Computed values

r2SCAN meta-GGA gives NiIr2Zn in C2/m a volume of 13 Å³ per atom.

r2SCAN+rVV10 predicts that monoclinic LuBr2Cl in C2/m has a volume of 32 Å³ per atom.

r2SCAN meta-GGA predicts that tetragonal CaAu6Ge2 in P4/mmm has a volume of 19 Å³ per atom.

r2SCAN meta-GGA predicts that MnSiB in P21/m has a volume of 10 Å³ per atom.

r2SCAN meta-GGA predicts that tetragonal Ba2Sr8Mg in P4/mmm has a volume of 56 Å³ per atom.

r2SCAN meta-GGA predicts that Fe2CoAl4 in I4/mmm has a volume of 13 Å³ per atom.

r2SCAN meta-GGA predicts that orthorhombic La2Pd4In5 in Fmmm has a volume of 23 Å³ per atom.

r2SCAN+rVV10 predicts that rhombohedral Rb4ThPu3Se8 in R-3m has a volume of 32 Å³ per atom.

r2SCAN+rVV10 gives monoclinic Na3LiPa2Te6 in C2/m a volume of 31 Å³ per atom.

r2SCAN+rVV10 predicts that Cs2HgTe in Fm-3m has a volume of 43 Å³ per atom.

r2SCAN meta-GGA predicts that rhombohedral Sc4Co2RhGa in R-3m has a volume of 17 Å³ per atom.

r2SCAN+rVV10 gives orthorhombic Y3ScSb2 in Ibam a volume of 27 Å³ per atom.